optB88-vdW gives a neutral H interstitial in La3IrAu (Cmcm) (30-atom cell) a density of states within about 0.4 eV of the Fermi energy of 0.932 states/eV per atom. PBEsol gives V4Al5 (I4/mmm) a density of states within about 0.2 eV of the Fermi energy of 0.646 states/eV per atom, a Voigt–Reuss–Hill shear modulus of 64.17 GPa, a VRH Young's modulus of 167.3 GPa, an elastic stiffness c11 of 245.5 GPa, an elastic stiffness c12 of 60.53 GPa and an elastic stiffness c13 of 118.5 GPa. HISS predicts that selenium incorporated on the oxygen sublattice in ZnAl2O4 spinel (1 in every 16 substituted) has a calculated widest DOS gap near the Fermi level EF of 4.711 eV and a calculated energy gap between occupied and unoccupied states of 4.711 eV. r²SCAN predicts that a neutral La-on-Sr antisite (site 2 of 2) in NaSr2LaS4 (P2/m) (32-atom cell) has an average outward breathing displacement of the defect's nearest neighbours of -0.066 Å and a maximum host-atom displacement Δr_max of 0.074 Å.